PBEsol+DMFT run on Ti7C2N5 (No. 166), oxygen incorporated on the nitrogen sublattice (site 2 of 3), 20% O doping finished: largest screened d-shell local moment in the paramagnetic phase = 0.206 μ_B, largest instantaneous d-shell moment m_inst = 1.505 μ_B